Simulation summary

Compound	System	Theory	Remark	Result
Si (001) (2×1 phase, H-capped elsewhere)	band of the antisymmetric C-H stretch of CH3 bonded to Ge (2 modes per cell) at the reacting site after the step SiH3CH3(g) → SiH3* + CH3* (at neighbouring atoms of two dimers in one row (bare Ge and bare Ge)), simulation cell of 2.4 nm²	rev-vdW-DF2	not checked against measurements; the product may have lower forms	surface-normal component of the infrared intensity per cell 0.4 km/mol
encounter complex of IrCl(CO)2 and SiH2Cl2 en route to the oxidative-addition product Ir(SiH2Cl)Cl2(CO)2 in the gas phase	spin singlet	PBE0-D3(BJ)//ωB97X-D3(BJ)	not checked against measurements	H − H(separated reactants) at 298 K -68.0 kJ mol⁻¹
gas-phase reaction e + OsF2 → OsF + F⁺ + 2e	-	B2GP-PLYP-D3(BJ)//ωB97X-D3(BJ)	not checked against measurements; includes a large, rough spin-orbit shift	E_th (thermochemical, 0 K) 22.53 eV
amorphous InGaZnO4 (cooled at 270 K/ps)	Zn atom (bonded to 4 O; 2.77 Å from the defect) at interstitial H (charge +1; as a hydroxyl; nearest metals In at 2.4 Å, In at 2.6 Å, Zn at 2.8 Å, Zn at 2.8 Å and Ga at 2.8 Å)	LAK on r2SCAN geometries	such values missed their lab check; a learned potential made the glass	⁶⁷Zn NQCC (C_Q) -27.5 MHz